Simulation summary

Q: What does DD-r²SCAN give for the (Si<sub>Zr</sub> + Mg<sub>Zr</sub>) complex in baddeleyite (zirconium dioxide) (most stable configuration of each charge state) (remark: not checked against measurements)?
A: The lowest of the three principal elastic dipole components, charge -2, Fermi level pinned to the VBM (positive = lattice dilation) is -10.2 eV, the elastic dipole P<sub>mid</sub> (intermediate eigenvalue, positive for outward expansion of the crystal), charge -2, E<sub>F</sub> = VBM is 4.2 eV and the largest principal value of the elastic dipole tensor in charge state -2 with the Fermi level at the VBM (positive for lattice expansion) is 9.0 eV.

Q: What does G0W0@ωB97X-D3(BJ)//ωB97X-D3(BJ) give for gaseous CoCp(NH3) (name: ammine(cyclopentadienyl)cobalt) (remark: not checked against measurements)?
A: The IE of occupied level 13, numbered from the top with degenerate levels merged is 13.9 eV, the IE of occupied level 14, numbered from the top with degenerate levels merged is 16.5 eV, the IE of occupied level 15, numbered from the top with degenerate levels merged is 16.9 eV, the IE of occupied level 16, numbered from the top with degenerate levels merged is 18.3 eV, the IE of occupied level 17, numbered from the top with degenerate levels merged is 21.4 eV and the IE of occupied level 18, numbered from the top with degenerate levels merged is 25.8 eV.

Task: estimate the PBEsol on HSE06 geometries result for an O vacancy (charge 0; 2.6 Å into the amorphous Al2O3 from the interface; nearest its centre are Al at 1.5 Å, Al at 1.7 Å and O at 2.2 Å) in a stack of amorphous Al2O3 on amorphous SiO2 (remark: atoms' shifts narrowly missed their lab check; one small model of the interface).
Answer: initial-state shift in the 1s binding energy of one oxygen atom caused by the defect centered 2.8 Å away -0.22 eV, defect-induced initial-state O 1s binding-energy shift for one atom 2.9 Å from the defect center (lower-valued of 2 site types at that distance) -0.26 eV, defect-induced O 1s core-level binding energy shift (initial-state approximation, single atom at 2.9 Å from the defect centre, higher-valued of 2 groups there) -0.13 eV, initial-state shift in the 1s binding energy of one oxygen atom caused by the defect centered 3.0 Å away -0.23 eV, initial-state shift in the 2p binding energy of one aluminum atom caused by the defect centered 3.2 Å away 0.17 eV and initial-state shift in the 1s binding energy of one oxygen atom caused by the defect centered 3.2 Å away 0.30 eV

Task: estimate the r²SCAN on HSE06 geometries result for Lu on Hf's site in monoclinic HfO2 [P21/c] (charge +1, spin 1, about C1 symmetry, nucleus: Lu with 7 O at 2.15 to 2.35 Å, part of the defect, 2.35 Å from the atom with the most spin) (remark: a lower, rearranged state exists).
Answer: N↑ − N↓ in the atom's Voronoi cell 0.020 electrons

Q: What does LAK with a full core hole on r²SCAN geometries give for an O atom (neighbours Zn at 2.09 Å (which has 4 O), In at 2.11 Å (5 O), Zn at 2.27 Å (5 O), In at 2.28 Å (6 O)) in amorphous In-Ga-Zn-O (In:Ga:Zn = 2:1:1) (pristine, quenched model 5, 1 eV broadening, energies calibrated against the measured ZnO peak) (remark: such values missed their lab check; a learned potential made the glass)?
A: The O K-edge onset energy (σ = 0.25 Mb) is 530.77 eV, the normalized first moment of the O K-edge XAS spectrum over 528–548 eV is 537.95 eV, the E<sub>peak</sub> (O K-edge XAS, peak 1 of 3) is 534.2 eV, the photon energy of O K-edge absorption peak 2 of 3 is 537.5 eV and the energy of the 3rd of 3 absorption maxima at the oxygen K edge is 544.6 eV.

Task: estimate the r²SCAN+rVV10 result for perovskite-phase BaZrO<sub>3</sub> with 1 yttrium substituted for zirconium and 1 hydrogen interstitial for every 8 formula units (most stable arrangement identified, P1 cell fully relaxed at 0 GPa) (remark: not checked against measurements).
Answer: maximum oxygen offset with respect to its site in the ideal structure 0.50 Å, mean bond distance around H 0.977 Å, minimum H bond distance d<sub>min</sub> 0.977 Å and ECoN(H) 1

Task: estimate the ωB97X-D3(BJ) result for the gas-phase protolysis Ti(N(CH3)2)3Cp + N2H4 → Ti(N(CH3)2)2(NH2NH)Cp + HN(CH3)2.
Answer: entropy of activation at 298 K with respect to the free reactants (singlet channel, 1 bar standard state) -218.6 J/(mol K) and ZPE(TS) − ΣZPE(isolated reactants) for the singlet path 2.8 kJ mol⁻¹

Task: estimate the PBE0-D3(BJ)/SMD//B3LYP-D4 result for Ge(OH)–OGeOH + H<sub>3</sub>O⁺(aq) (Ge–O acid hydrolysis, GeO cluster model) (3 extra explicit H2O, [etchant] = 1 M, associative alternative to the lowest pathway found) (remark: this method missed its lab check).
Answer: overall free-energy barrier ΔG‡ (25 °C, largest climb from the reactants or any earlier minimum) 33.3 kJ mol⁻¹

Q: What does r²SCAN on HSE06 geometries give for the (W<sub>Hf</sub> + Al<sub>Zr</sub>) complex in HZO (HfZrO<sub>4</sub>) [Pc] (polar orthorhombic phase, Hf and Zr in alternate (001) planes, charge 0, spin 1/2, about C1 symmetry, nucleus: Hf with 7 O at 2.03 to 2.35 Å, 3.51 Å from the atom with the most spin) (remark: hardly checked against measurements for such a metal; the isotropic part lacks core polarization)?
A: The isotropic component of the ¹⁷⁷Hf hyperfine tensor is 17.2 MHz and the ¹⁷⁷Hf anisotropic hyperfine parameter b (A∥ = a + 2b) is 0.73 MHz.

Task: estimate the LAK on r²SCAN geometries result for an O atom (bonded to 2 In and 1 Ga; 2.82 Å from the defect) at an O vacancy holding one H (charge -1; as H on metal; the missing O was bonded to 3 In; nearest metals In at 1.7 Å, In at 1.7 Å, In at 2.2 Å, Zn at 3.1 Å and Zn at 3.3 Å) in low-density a-InGaZnO<sub>4</sub> model with ρ = 4.75 g·cm⁻³ (remark: such values missed their lab check; a learned potential made the glass; it may ionize in a larger cell; metals trap two of the electrons, and in HSE06 such forms are almost never as stable as charge +1).
Answer: nuclear quadrupole coupling constant C_Q of ¹⁷O 2.45 MHz

Task: estimate the r²SCAN+rVV10 result for Cl-terminated Ge(100)-(2×1) (one Cl on each dimer atom) after adsorption of 18.8 O per nm² (1.28 nm² supercell) (remark: a rebuilt layer, which a real surface needn't reach; this method missed its lab check on level shifts).
Answer: surface-modification-induced change in vacuum level relative to the electrostatic potential at the slab center -0.19 eV

Q: What does RPBE+D4 give for diffusion of the interstitial O along the coincidence interface of NiAl(110) with two sheets of graphene (cell matching 9:20, misorientation 30°, strain on graphene 0.8%/-1.2%) (remark: the same calculation in r2SCAN missed its lab check; an idealized interface)?
A: The diffusion barrier along [001] is 0.90 eV, the diffusion barrier along [1-10] is 0.90 eV, the lowest-direction migration energy relative to bulk is 0.83 eV and the migration barrier in the easiest direction minus the bulk's, plus the segregation energy is -1.82 eV.

Q: What does HSE06 hybrid DFT give for interstitial Co in Al7BN8 [Cm] (an ordered alloy) (remark: a lower state may be missing; this method missed its lab check on levels)?
A: The zero-phonon line for hole capture in charge state 0 is 2.68 eV, the Franck–Condon relaxation energy on hole trapping by the 0 charge state is 0.83 eV, the average vibrational quantum for hole capture by a center of charge 0 is 100 meV, the lower bound on the Huang–Rhys factor S for hole capture in charge state 0 is 8.3, the classical NMP hole-capture barrier (initial charge state 0) is 1.03 eV and the PL band maximum ħω_max for radiative capture of a VBM hole in charge state 0 is 1.85 eV.

Q: What does harmonic transition-state theory on r²SCAN+rVV10//rev-vdW-DF2 give for the bond-breaking step NH<sub>3</sub>* → NH<sub>2</sub>* + H* on chlorine-precovered iridium (111), 7.8 Cl nm⁻² (supercell area of 1.03 nm²) (remark: the same calculation in rev-vdW-DF2 missed its lab check on clean surfaces' barriers; the layer rearranges into a higher form than its reference, and a lower one may exist; the search may have missed a lower arrangement of the layer)?
A: The log10 of the forward rate constant in s⁻¹ at 200 °C is -7.3, the log10 of the forward rate constant in s⁻¹ at 300 °C is -3.6, the log10 of the forward rate constant in s⁻¹ at 400 °C is -1.1, the log10 k<sub>b</sub> (s⁻¹ per site, unit coverages) at 300 °C is 9.2 and the common logarithm of the reaction probability per surface collision from the gas phase at 300 °C, layer blocking not included is -5.7.

Q: What does r²SCAN ΔSCF on r²SCAN+rVV10 geometries give for an O atom (bonded to H and C, and to Al of the surface; accepting an H bond from O, donating an H bond to O) of intact adsorbed MeOH on hydroxylated α-Al2O3(1-102), with 4.1 terminal OH and 4.1 bridging OH per nm² (coverage 0.82 per nm²)?
A: The O 1s core ionization energy (relative to the vacuum level of the surface with no adsorbate, calibrated using one experimental peak) is 538.53 eV, the O 1s binding energy shift relative to the substrate peak is 2.71 eV, the initial-state term of ΔE<sub>B</sub>(O 1s) relative to the substrate line is 1.95 eV and the core-hole screening contribution to the O 1s BE shift relative to the substrate signal is 0.76 eV.

Q: What does ωB97M-V//ωB97X-D3(BJ) give for the dissociation of gaseous TaF<sub>4</sub>(NiPr<sub>2</sub>)⁺ into isomerized TaF<sub>3</sub>(NiPr<sub>2</sub>)⁺ and atomic F (remark: not checked against measurements; the ion is at best metastable)?
A: The ΔE<sub>diss</sub>(0 K) is 3.70 eV.

Q: What does PBEsol on HSE06 geometries give for Y on Zr's site next to a vacancy of O in ZrSiO4 [I41/amd] (charge 0, spin 1/2, about Cs symmetry, nucleus: Zr with 7 O at 2.08 to 2.25 Å, 3.14 Å from the atom with the most spin) (remark: this charge is never the stable one; the isotropic part is numerically unsure by about 3 MHz; the isotropic part lacks core polarization)?
A: The isotropic hyperfine parameter a for zirconium-91 is 3.01 MHz.

Task: estimate the r²SCAN+rVV10 result for the band of the antisymmetric N-H stretch of weakly hydrogen-bonded NH2 bonded to Si (2 modes per cell) at the reacting site after the step N-H* + HfBr4 → N-HfBr3* + HBr on β-Si<sub>3</sub>N<sub>4</sub>(0001) with 6.0 NH<sub>2</sub>/nm² and 6.0 NH/nm² (1.5 nm² surface cell) (remark: such values missed their lab check in r2SCAN+rVV10; the product may have lower forms; rough for a hydrogen-bonded group).
Answer: ν<sub>anh</sub> (Morse estimate) 3416 cm⁻¹

Task: estimate the r2SCAN meta-GGA result for S on P's site next to a vacancy of Ga in zinc-blende GaP [F-43m] (charge -2) (remark: such values missed their lab check, which had only other elements; one k-point can split like atoms by about 0.3 eV).
Answer: ΔE<sub>B</sub>(P 2p) relative to the perfect crystal (initial state, mean of 3 atoms 2.8 Å from the defect centre) -1.41 eV, ΔE<sub>B</sub>(Ga 2p) relative to the perfect crystal (initial state, mean of 3 atoms 3.0 Å from the defect centre) -0.15 eV, ΔE<sub>B</sub>(Ga 2p) relative to the perfect crystal (initial state, mean of 6 atoms 4.0 Å from the defect centre) -0.74 eV and ΔE<sub>B</sub>(Ga 2p) relative to the perfect crystal (initial state, mean of 3 atoms 4.8 Å from the defect centre) -0.76 eV

Q: What does r2SCAN meta-GGA give for an In atom (with a share of the trapped electrons; neighbours O at 2.15, 2.21, 2.26, 2.41 and 2.58 Å; nearest metal Ga at 2.79 Å; 1.75 Å from the defect) at an O vacancy (charge 0; the missing O was bonded to 2 In and 1 Ga; nearest metals Ga at 1.5 Å, In at 1.8 Å, In at 2.3 Å, Ga at 3.4 Å and Ga at 3.4 Å) in amorphous InGaO_x (In/Ga = 1/2) (remark: a learned potential made the glass)?
A: The number of s electrons gained within the atom's sphere on introducing the defect is 0.11.

Q: What does r²SCAN+rVV10 give for an O atom (in C4O4W; bonded to C, and to 2 W of the surface) of the adsorbed product of the step W(CO)5* → W(CO)4* + CO* (earlier: W(CO)6 dissociates at its bond to CO) on bare W(110) slab (at a coverage of 0.88/nm²) (remark: the product may have lower forms)?
A: The O–C bond length is 1.39 Å, the minimum adsorbate–substrate bond length d(O–W) is 2.09 Å, the max. O-W bond length (adsorbate-substrate) is 2.34 Å and the vertical distance above the highest heavy atom of the adsorbate-free surface is 1.8 Å.

Q: What does DFT (PBEsol) give for Zn at the Rh Σ3 (111)[1-10] symmetric tilt GB (fcc) (one impurity atom per 0.75 nm²) (remark: only its sign in r2SCAN was checked against measurements)?
A: The change in ideal work of separation per segregant atom, Rice-Wang thermodynamic model, segregant at its most favourable site on either fracture surface (negative if embrittling) is -0.49 eV.

Task: estimate the r2SCAN meta-GGA result for the (V<sub>Au</sub> + Ga<sub>Au</sub>) complex in gold (Au) [Fm-3m] (lowest-energy state along the hop path) (remark: a rival form or path lies close; the same calculation in PBEsol missed its lab check).
Answer: relaxation volume -9.3 Å3

Task: estimate the PBEsol on rescaled r²SCAN geometries result for a free-standing 0.79 nm thick (100) film of platinum dialuminide (PtAl<sub>2</sub>) [Fm-3m] (5 atomic layers thick, Al-terminated top and bottom, current in the [011] direction at 300 K) (remark: not checked against measurements).
Answer: width-normalized ballistic conductance at ΔE<sub>F</sub> = -0.2 eV 6.94 G₀/nm, width-normalized ballistic conductance at ΔE<sub>F</sub> = -0.1 eV 7.38 G₀/nm, width-normalized ballistic conductance at ΔE<sub>F</sub> = +0.1 eV 7.83 G₀/nm and width-normalized ballistic conductance at ΔE<sub>F</sub> = +0.2 eV 7.82 G₀/nm

Task: estimate the r²SCAN+rVV10//rev-vdW-DF2 result for the reaction HF* → F* + H* on Si-terminated Mo3Si(110) precovered with 8.9 F per nm² (1.35 nm² cell) (remark: the same calculation in rev-vdW-DF2 missed its lab check on clean surfaces' barriers; the surface itself rearranges; it binds differently on the clean surface).
Answer: E<sub>TS</sub>(covered) − E<sub>TS</sub>(clean), both relative to the gas phase -0.23 eV

Task: estimate the HSE06 hybrid DFT result for the near-interfacial N_Si defect with H incorporated in Si<sub>3</sub>N<sub>4</sub>-on-Si(001) (in the silicon, 9.0 Å away from interface 2) (remark: one site in one model; not checked against measurements).
Answer: binding energy of H relative to a free H atom (positive if bound), charge state +1 before and after binding 2.59 eV

Q: What does PBE0-D3(BJ)/SMD//B3LYP-D4 give for HF<sub>2</sub>⁻-induced Ge–Ge cleavage of GeH<sub>2</sub>(GeH<sub>3</sub>)-GeH<sub>3</sub> in water (cluster model for Ge) (adduct-free direct pathway, 1 M etchant, 2 added explicit waters) (remark: this method missed its lab check; a lower path may exist; ωB97M-V's barriers for Ge and SiGe are far above those from measured etch rates)?
A: The overall free-energy barrier ΔG‡ (25 °C, largest climb from the reactants or any earlier minimum) is 155.9 kJ mol⁻¹ and the per-bond log10 TST rate (rate in s⁻¹) for 1 M etchant at T = 25 °C is -14.5.

Task: estimate the LAK on r²SCAN geometries result for an O atom (bonded to 2 In and 1 Ga; to 2 In and 2 Ga without the defect; 3.74 Å from the defect) at interstitial H (charge -1; as H on metal; nearest metals In at 1.8 Å, In at 2.0 Å, Ga at 3.1 Å, Ga at 3.5 Å and Ga at 3.7 Å) in amorphous InGaO_x (In/Ga = 1/1) (remark: such values missed their lab check; a learned potential made the glass; usually not the lowest form at this charge).
Answer: nuclear quadrupole coupling constant C_Q of ¹⁷O 4.42 MHz

Task: estimate the r²SCAN-D4/SMD//B3LYP-D4 with 12 explicit outer waters result for the reaction [Ti(H<sub>2</sub>O)<sub>6</sub>]³⁺ + NH<sub>2</sub>OH ⇌ [Ti(NH<sub>2</sub>OH)(H<sub>2</sub>O)<sub>5</sub>]³⁺ + H<sub>2</sub>O in aqueous solution (ligand, in any protonation state: hydroxylamine) (remark: the same calculation in ωB97M-V/SMD missed its lab check; the method's mean absolute error on like measurements is 2.9 log units).
Answer: log K for binding at 25 °C 4.5

Q: What does r2SCAN meta-GGA give for F<sub>i</sub> in Ti<sub>2</sub>AlC [P6<sub>3</sub>/mmc] (ground-state configuration, F adjacent to 3 Al and 2 Ti, for HF reacting to give dissolved F and free H<sub>2</sub>) (remark: not checked against measurements)?
A: The solution energy without ZPE correction is -0.39 eV and the dissolution energy including zero-point vibrational energy is -0.47 eV.

Q: What does DD-PBE0 on HSE06 geometries give for O on N's site next to Y on Al's site in wurtzite AlN [P63mc] (charge 0, spin 1/2, about C1 symmetry, nucleus: O with 3 Al at 1.83 to 2.01 Å and 1 Y at 2.22 Å, part of the defect, 2.01 Å from the atom with the most spin) (remark: this charge is never the stable one)?
A: The ¹⁷O isotropic hyperfine coupling constant is -91.0 MHz, the anisotropic ¹⁷O hyperfine coupling constant b (A∥ = a + 2b) is -8.02 MHz, the ¹⁷O nuclear quadrupole coupling e²Qq/h is 2.64 MHz and the N↑ − N↓ in the atom's Voronoi cell is 0.080 electrons.

Q: What does r2SCAN meta-GGA give for an O atom (bonded to 2 In and 1 Ga; 3.49 Å from the defect) at an O vacancy (charge +2; the missing O was bonded to 1 In, 2 Ga and 1 Zn; nearest metals In at 2.3 Å, Ga at 2.3 Å, Ga at 2.4 Å, Zn at 2.9 Å and Ga at 3.0 Å) in amorphous In-Ga-Zn-O (In:Ga:Zn = 3:2:1) (remark: not checked against measurements; a learned potential made the glass; without the cell's charged background, about 0.2 eV higher per unit of positive charge; with the core hole its sign may differ)?
A: The initial-state O 1s core-level binding energy shift relative to the O average in the defect-free film is -0.05 eV and the initial-state chemical shift of the O 1s XPS binding energy from the same atom's defect-free value is 0.07 eV.